Computed values

crystal & symmetry & case & method & remark & result \\
\hline
Co2Mn2TiZr & P-4m2 & - & MACE-MPA-0 (machine-learned potential) & - & heat of formation -0.28 eV/atom \\
CoPtO3 & Cmmm & - & r2SCAN meta-GGA & - & net magnetic moment μ 0.40 μ_B/atom \\
Zr2Si5C7 & R3m & - & DFT (PBEsol) & - & V/N 11.9 Å³ per atom \\
Nb4GaC3 & P63/mmc & - & PET-MAD-S 1.6 (machine-learned potential) & without LO-TO splitting & maximum zone-center phonon frequency (no LO-TO splitting) 591 cm-1 \\
CaBaSbBr & R-3m & - & DFT (PBEsol) & - & GH 13.54 GPa; E_Hill 35.40 GPa; elastic tensor component C11 48.55 GPa; elastic tensor component C12 26.89 GPa; elastic tensor component C13 22.27 GPa \\
Au4Pd3 & Immm & - & MACE-MPA-0 (machine-learned potential) & without LO-TO splitting & maximum zone-center phonon frequency (no LO-TO splitting) 159 cm-1 \\
Cu3Ag4Co & P3m1 & (10-10)-plane biaxial strain: +1.5%, cell clamped out of plane & DFT-LDA & - & N(E) within ~0.2 eV of EF 0.567 states/eV per atom; near-EF spin polarization -47.12 %; largest atomic spin magnetic moment 1.755 μB \\
Cd2InVAs4 & I-4 & - & TM & doubtful: it includes the strain energy of another functional's geometry & heat of formation 0.06 eV/atom \\